Formula, Space group, System, Functional, Remark, Result
PdPtSe2S2, P-1, -, revPBE, doubtful: it includes the strain energy of another functional's geometry, ΔE_mix vs. P21/c PdSeS and P21/c PtSeS -1.468 meV per atom
cubic Fe5Co3, Im-3m, "neutral vacant Co site, 32 atoms per supercell", PBEsol, doubtful, D(E) averaged from about 0.4 eV below to about 0.4 eV above E_F 0.673 states/eV per atom